Calculated properties

At the r2SCAN+rVV10 level, a freestanding MgO thin film with (100) surfaces and 8 cation layers derived from the Fm-3m rocksalt structure (biaxially strained by -2%, no adsorbates) (remark: not checked against measurements) shows a mean bond length of O bound to 5 cations (at the surface) of 2.07 Å and a mean Bader charge of O bound to 5 cations (at the surface) of -1.67 e.
At the r2SCAN+rVV10 level, a free-standing (01-11) film of 6 cation layers cut from hexagonal (P-3m1) La2O3 (3.9 × 3.9 × 6.1 Å cell setting, 2×1 lateral supercell, uptake of 1 NH3 per 55 Å² of each surface) (remark: not checked against measurements) shows a mean bond length of O bound to 5 cations (at the surface) of 2.64 Å, a mean Bader charge of O bound to 5 cations (at the surface) of -1.41 e, a mean bond length of OH bound to 3 cations (at the surface) of 2.59 Å and a mean Bader charge of OH bound to 3 cations (at the surface) of -0.78 e.
At the r2SCAN+rVV10 level, a freestanding ZnO thin film with (100) surfaces and 5 cation layers derived from the Fm-3m rocksalt structure (clean surface) (remark: not checked against measurements) shows a mean bond length of O bound to 5 cations (at the surface) of 2.13 Å and a mean Bader charge of O bound to 5 cations (at the surface) of -1.29 e.